DFT results

cubic KTaO₃ (temperature: 300, carriers: electrons, doping: 19) was studied in r2SCAN, where its POP share of the total electron scattering rate at 300 K (pure crystal) equals 98 %, its intrinsic electron–polar-phonon scattering rate at 300 K equals 27.7 per ps, its n-type electrical conductivity from AMSET at a carrier density of 10¹⁹ cm⁻³ and T = 300 K equals 372 S/cm, its deformation potential constant E1 for electrons equals 0.9 eV, its electronic relative permittivity εel provided to AMSET equals 4.9 and its effective polar-optical-phonon (POP) energy equals 77 meV.
ZnIn2Te4 [I-4] (temperature: 300, bands: hse06, carriers: electrons, doping: 19) was studied in AMSET (r2SCAN's bands fitted to HSE06's, with spin-orbit coupling), where its POP share of the total electron scattering rate at 300 K (pure crystal) equals 96 %, its intrinsic electron–polar-phonon scattering rate at 300 K equals 21.9 per ps, its n-type electrical conductivity from AMSET at a carrier density of 10¹⁹ cm⁻³ and T = 300 K equals 683 S/cm and its AMSET-predicted Seebeck coefficient α at 300 K for 10¹⁹ cm⁻³ electron doping equals -117 μV/K.